Simulation summary

RbCdSbCl$_6$ (space group P312, No. 149) by PET-OMat-S+D3(BJ) (machine-learned potential) → volume per atom 32.0 Å3/atom
vacancy-ordered double perovskite Cs$_2$HfCl$_6$ by PBEsol → volume per atom 30.6 Å3/atom
PtSBr$_2$ (space group P2$_1$/m, No. 11), +2% biaxial strain in (100), no Poisson relaxation by HSE06 → calculated smallest direct gap 2.253 eV
Tl2SbBi (space group I-42d) by MACE-MPA-0 (machine-learned potential) → elastic constant C$_{44}$ 8.86 GPa, Poisson's ratio (Voigt–Reuss–Hill average) 0.388, polycrystalline longitudinal elastic wave velocity v$_l$ 2.307 km s⁻¹, polycrystalline transverse sound velocity 0.986 km s⁻¹, θ$_D$^el 97.07 K
Zr2Nb2AlGa (space group Cmcm) by mBEEF (remark: doubtful: the cell and its end members may not have kept one structure) → mixing energy relative to ZrNbGa and ZrNbAl in the I4/mmm structure 1.518 meV per atom
BaRa$_3$F$_8$ (space group Pm$\bar{3}$m, No. 221) by PET-MAD-S 1.6 (machine-learned potential) → volume per atom 21.8 Å3/atom
AsSI (space group P3m1, No. 156) by GW (G0W0 from r2SCAN) → calculated smallest direct gap 2.129 eV
CdZn$_4$S$_3$Te$_2$ (space group R3m, No. 160), +1.5% biaxial strain in (11$\bar{2}$0), no Poisson relaxation by r2SCAN (remark: without LO-TO splitting) → highest phonon wavenumber at q = 0 (without LO–TO splitting) 319 cm^-1
Au$_4$SnGe$_3$As$_4$ (space group P1, No. 1) by HSE06 → E$_{form}$ -0.09 eV per atom
BaIrGe (space group P4/nmm, No. 129), under biaxial strain of +3% in the (001) plane by HSE06 (remark: doubtful: it relaxed to a cell whose proportions differ from the given one's by over 8%) → density of states within about 0.2 eV of the Fermi energy 0.635 states/eV per atom, strain energy 22.32 meV per atom, mean in-plane stress σ$_∥$ (positive = tensile) 3.879 GPa
Sr$_2$PtPd$_3$ (space group R$\bar{3}$m, No. 166), under biaxial strain of +0.8% in the (10$\bar{1}$0) plane by PBEsol → density of states within about 0.2 eV of the Fermi energy 0.561 states/eV per atom, strain energy 1.336 meV per atom, mean in-plane stress σ$_∥$ (positive = tensile) 1.341 GPa
PtNi2Ge3 (space group P4/mmm) by HSEsol → lowest Γ-point phonon frequency excluding acoustic modes (imaginary reported as negative) 35.33 cm^-1